First-principles data

an O vacancy in amorphous In-Ga-Zn oxide (In:Ga:Zn = 3:1:2) | HSE06 (relaxed in HSE06) (remark: a learned potential made the glass; not checked against measurements) | std. dev. over samples of the long-range hopping barrier from the deepest site, charge +2 0.22 eV